GeHI$_2$(CN) system | VASP (vdW-DF2) | E$_{lat}$ 85.9 kJ/mol | molar volume V$_m$ 105 cm³/mol
SiH$_2$Br$_2$ system | VASP (vdW-DF2) | E$_{lat}$ 56.7 kJ/mol | molar volume V$_m$ 71.2 cm³/mol | density 2.67 g cm⁻³
CI$_2$(CN)$_2$ system | Our DFT code (rVV10) | E$_{lat}$ 112 kJ/mol | molar volume V$_m$ 95.6 cm³/mol
CH$_2$Br$_2$ system | Quantum ESPRESSO (B86bPBE-XDM) | E$_{lat}$ 48.1 kJ/mol | molar volume V$_m$ 55.5 cm³/mol | density 3.13 g cm⁻³
GeF$_2$ClBr system | VASP (PBE-TS) | E$_{lat}$ 44.9 kJ/mol | molar volume V$_m$ 78.3 cm³/mol | density 2.88 g cm⁻³